First-principles data

CCSD(T)//ωB97X-D3(BJ) gives the gas-phase dissociative ionization e⁻ + Ir(OMe)2 → Ir(OMe) + OCH3⁺ (rearranged) + 2 e⁻ (remark: not checked against measurements; a ground state's spin is unsure) an E_th (thermochemical, 0 K) of 10.88 eV. r2SCAN-D4//ωB97X-D3(BJ) gives dissociative ionization of gaseous MoOF2 into MoOF + F⁺ + 2 e⁻ by electron impact (remark: not checked against measurements) an E_th (thermochemical, 0 K) of 23.13 eV.